DFT results

rhombohedral CuBa2O2F (space group #166), +2% biaxial strain in (0001), no Poisson relaxation / RS-DDH / theoretical band gap E_g 4.83 eV
rhombohedral ordered Sc0.6Al0.4N (space group #166) / r2SCAN+rVV10 / theoretical band gap E_g 0.85 eV